First-principles data

## FeCoPt3Ni4 (Cm)
HSE06 results
density of states N(E) averaged over approximately E<sub>F</sub> ± 0.4 eV: 0.302 states/eV per atom
spin polarization near the Fermi level: -27.08 %
largest atomic spin magnetic moment: 3.628 μB
mixing energy relative to Co<sub>2</sub>Pt<sub>3</sub>Ni<sub>4</sub> and Fe<sub>2</sub>Pt<sub>3</sub>Ni<sub>4</sub> in the C2/m structure: -15.53 meV per atom

## S (sulphur) (P3<sub>2</sub>21, no. 154)
rVV10 results
remark: doubtful: it relaxed to a cell whose proportions differ from the given one's by over 8%
isotropic shear modulus μ (Hill approximation): 9.95 GPa
Young's modulus (Voigt–Reuss–Hill average): 25.57 GPa
Voigt-Reuss-Hill Poisson ratio ν<sub>VRH</sub>: 0.285
aggregate compressional wave velocity V<sub>P</sub>: 3.878 km/s
polycrystalline shear wave velocity: 2.127 km/s
θ<sub>D</sub> from the mean sound velocity: 244.0 K
measured: S (Fddd): Young's modulus = 19.5 GPa, Debye temperature = 165 K (for 0 to 10 K); S (amorphous, glassy): shear modulus = 2.1 GPa (273 K), Poisson's ratio = 0.379 (273 K)

## NbRb<sub>3</sub>SeTe<sub>3</sub> (R3m, no. 160), neutral Rb vacancy, pure-element reservoirs, 32-atom supercell
AM05 results
remark: doubtful: it includes the strain energy of another functional's geometry
ΔE<sub>f</sub>: 2.7 eV

## cation-ordered rock-salt lithium orthoniobate, S incorporated on the O sublattice (next to 3 Li and 3 Nb), 1 out of 16
HSE06 results
cell parameter a: 8.550 Å
doped-site bond distance d<sub>avg</sub>, averaged over the 6 nearest neighbours: 2.401 Å
relative variation of the volume per atom: 6.034 %

## lanthanum bismuth antimonide LaBi<sub>2</sub>Sb<sub>2</sub> (Cmcm, no. 63), (001) face, 4.7 Å thick
r²SCAN results
workfunction: 3.5 eV

## intermetallic Fe<sub>2</sub>Ir<sub>5</sub>Ni<sub>2</sub>, (001)-oriented film, film thickness ~11 Å, plane indexed on the ordered lattice, Cu replacing the outermost Fe atoms
GGA-PBEsol results
workfunction: 5.2 eV

## barium manganese tungsten oxide BaMnWO<sub>6</sub> (P312, no. 149), neutral native Ba interstitial, 27 atoms/cell
HSE06 results
calculated width of the largest electronic gap close to E<sub>F</sub>: 2.863 eV
calculated gap between the highest occupied and lowest unoccupied levels: 2.863 eV
total spin magnetic moment of the cell: 11 μB
largest atomic spin magnetic moment: 4.328 μB

## MgAl2O4 (Cmcm), Ni substituting for Al, 1 in 20
r2SCAN+rVV10 results
total spin magnetic moment of the cell: 1 μB
largest atomic spin magnetic moment: 0.872 μB

## β-gallium(II) selenide, Ni incorporated on the Se sublattice, 1 out of 16
optB86b-vdW results
remark: doubtful: it includes the strain energy of another functional's geometry
substitution energy E<sub>sub</sub>: 2.8 eV

## Ir3Rh (Pm-3m), (111) surface, 4.4 Å film
r2SCAN+SOC results
workfunction: 5.4 eV

## intermetallic Ba<sub>6</sub>PdAu<sub>2</sub>Ag (R3, no. 146), neutral Ag-on-Au antisite defect (next to 6 Ba and 1 Pd), 30 atoms/cell
GGA-PBEsol results
density of states N(E) averaged over approximately E<sub>F</sub> ± 0.4 eV: 0.738 states/eV per atom

## Al<sub>3</sub>InP<sub>2</sub>As<sub>2</sub> (P3m1, no. 156), neutral P-on-Al antisite defect (next to 4 P), pure-element reservoirs, 32-atom supercell
r²SCAN results
ΔE<sub>f</sub>: 3.1 eV

## Sc4Pt3Ga (R-3m), In substituting for Ga, 1 in 4
r²SCAN results
substitution energy E<sub>sub</sub>: 0.4 eV

## niobium telluride Nb<sub>5</sub>Te<sub>4</sub> (I4/m, no. 87), (101) face, 13.7 Å thick
r²SCAN results
workfunction: 4.0 eV

## intermetallic FePtNi<sub>2</sub> (I-4m2, no. 119)
r2SCAN+rVV10 results
E<sub>form</sub>: -0.2 eV/atom

## intermetallic Sr<sub>2</sub>AgZn (P4/mmm, no. 123), neutral native Ag interstitial, pure-element reservoirs, 32-atom supercell
r²SCAN results
ΔE<sub>f</sub>: 0.7 eV